TiSi₂O₆ (space group C2), under uniaxial strain of +2% in the [010] direction
functional: PBEsol
volume per atom: 15.1 Å³/atom

HgZnSiTe₄ (space group I4̄)
functional: PW91
E_f: -0.20 eV per atom

CuInS2 (space group P3m1)
functional: PBE
lowest zone-center optical phonon frequency (negative if imaginary): 45.03 cm-1

Cs2CdHgF6 (space group Fm-3m)
functional: WC
volume per atom: 18.5 Å³/atom